DFT results

## ordered Si<sub>0.5</sub>Ge<sub>0.5</sub> in P3m1, No. 156, Bi dopant on a Ge site (BiGe) (site 5 of 6), 1 in 18
PW91 results
remark: doubtful: it includes the strain energy of another functional's geometry
substitution energy E<sub>sub</sub>: 1.53 eV

## SnSi4Ge5 in I-4m2, Ga substituting for Si (site 1 of 2), 1 in 12
DFT (PBE) results
substitution energy E<sub>sub</sub>: -0.03 eV

## ordered Mg<sub>0.5</sub>Cd<sub>0.5</sub>TiO<sub>3</sub> in R3, No. 146, Zr dopant on a Ti site (ZrTi) (site 1 of 2), 1 in 8
PET-OMat-S (machine-learned potential) results
substitution energy E<sub>sub</sub>: -0.73 eV

## ordered ThAs<sub>0.25</sub>P<sub>0.75</sub> in Im-3m, No. 229, Sn dopant on an As site (SnAs), 1 in 4
DFT (PBEsol) results
substitution energy E<sub>sub</sub>: 2.31 eV

## InSbSTe<sub>2</sub> in R3m, No. 160, Br dopant on a Te site (BrTe) (next to 3 Sb), 1 in 14
r2SCAN+D4 results
remark: doubtful: it includes the strain energy of another functional's geometry
substitution energy E<sub>sub</sub>: -0.75 eV

## ordered Zn<sub>0.25</sub>Cd<sub>0.75</sub>O in P-43m, No. 215, Mg dopant on a Zn site (MgZn), 1 in 4
r2SCAN+D4 results
remark: doubtful: it includes the strain energy of another functional's geometry
substitution energy E<sub>sub</sub>: -2.60 eV

## Mo2SSeTe2 in P3m1, Sb substituting for Te (site 1 of 2), 1 in 8
PBE+D3(BJ) results
substitution energy E<sub>sub</sub>: 0.80 eV

## Ti<sub>2</sub>HfN<sub>3</sub> in P-3m1, No. 164, vanadium dopant on a Ti site, 1 in 8
optB88-vdW results
remark: doubtful: it includes the strain energy of another functional's geometry
substitution energy E<sub>sub</sub>: 1.60 eV

## FeLiP in P4/nmm, No. 129, S dopant on a P site (SP), 1 in 8
SevenNet-l3i5 (machine-learned potential) results
substitution energy E<sub>sub</sub>: -0.09 eV

## zirconium nitride in P6<sub>3</sub>/mmc, No. 194, Ti dopant on a Zr site (TiZr), 1 in 18
DFT (r2SCAN) results
substitution energy E<sub>sub</sub>: 0.59 eV

## TaSiC<sub>2</sub> in P6<sub>3</sub>mc, No. 186, P dopant on a C site (PC) (next to 3 Si and 1 Ta), 1 in 16
DFT (PBE) results
substitution energy E<sub>sub</sub>: -0.02 eV

## A15 niobium-germanium, Al dopant on a Ge site (AlGe), 1 in 8
DFT (r2SCAN) results
substitution energy E<sub>sub</sub>: 0.41 eV

## ordered WS<sub>1.75</sub>Se<sub>0.25</sub> in P3m1, No. 156, As dopant on a S site (AsS) (site 7 of 7), 1 in 21
DFT (LDA) results
remark: doubtful: it includes the strain energy of another functional's geometry
substitution energy E<sub>sub</sub>: 2.20 eV

## MnCr2O4 in I41md, S substituting for O (site 1 of 2), 1 in 16
revPBE results
remark: doubtful: it includes the strain energy of another functional's geometry
substitution energy E<sub>sub</sub>: 2.93 eV

## Zr<sub>3</sub>GeO<sub>8</sub> in Cmmm, No. 65, Sb dopant on a Zr site (SbZr) (site 1 of 2), 1 in 12
DFT (PBE) results
remark: doubtful: it includes the strain energy of another functional's geometry
substitution energy E<sub>sub</sub>: 6.64 eV

## ordered MoS<sub>0.5</sub>Se<sub>1.5</sub> in P3m1, No. 156, Bi dopant on a Mo site (BiMo) (next to 6 Se), 1 in 8
PET-OMat-S+D3(BJ) (machine-learned potential) results
substitution energy E<sub>sub</sub>: 4.97 eV

## Ca2BiNbO6 in Amm2, La substituting for Ca, 1 in 8
DFT (r2SCAN) results
substitution energy E<sub>sub</sub>: -0.38 eV

## ordered NaCl<sub>0.8</sub>Br<sub>0.2</sub> in C2/m, No. 12, K dopant on a Na site (KNa) (site 3 of 3), 1 in 15
DFT (r2SCAN) results
substitution energy E<sub>sub</sub>: -0.03 eV

## WSSe in P-3m1, No. 164, As dopant on a Se site (AsSe), 1 in 8
PET-OMAD-S+D3(BJ) (machine-learned potential) results
substitution energy E<sub>sub</sub>: 1.00 eV

## GeSb<sub>2</sub>Se<sub>2</sub>Te<sub>2</sub>, P dopant on a Te site (PTe) (site 1 of 2) in a sheet, 1 in 8
SevenNet-0 (machine-learned potential) results
remark: doubtful: it includes the strain energy of another functional's geometry
substitution energy E<sub>sub</sub>: 0.67 eV

## Mg2ZnO3 in P-3m1, Au substituting for Zn, 1 in 4
PET-OMat-S (machine-learned potential) results
substitution energy E<sub>sub</sub>: 4.52 eV

## silver sulfide in Cmcm, No. 63, Sb dopant on a S site (SbS), 1 in 8
MACE-MPA-0 (machine-learned potential) results
substitution energy E<sub>sub</sub>: 0.78 eV

## HfCoSi in F-43m, W substituting for Hf, 1 in 8
PET-OMat-S (machine-learned potential) results
substitution energy E<sub>sub</sub>: -0.08 eV

## HfPtSi in Pnma, Co substituting for Pt, 1 in 8
SevenNet-l3i5 (machine-learned potential) results
substitution energy E<sub>sub</sub>: 0.72 eV